Calculated properties

## potassium yttrium zinc telluride (KYZnTe$_{3}$) (space group Cmcm, orthorhombic)
r²SCAN+rVV10 results
electron effective mass m$_{n}$* (density of states): 0.78 mₑ
effective density of states at the conduction band edge at 300 K: 1.7e+19 cm⁻³
energy distance from the lowest conduction band to the next: 0.19 eV
effective mass of holes: 0.46 mₑ
hole DOS effective mass: 0.75 mₑ
effective DOS N$_{v}$ (T = 300 K): 1.6e+19 cm⁻³